monoclinic HfO2, substitutional S impurity at the O site adjacent to a substitutional Ti impurity at the Hf site, charge -1, spin 1/2, on the O site with 3 Hf at a mean 2.08 Å, about C1 symmetry, nucleus: O with 3 Hf at 2.04 to 2.12 Å, 2.97 Å from the atom with the most spin / r2SCAN on HSE06 geometries / CQ(¹⁷O): 2.51 MHz / spin-up minus spin-down electron count in the atom's Voronoi cell: 0.014 electrons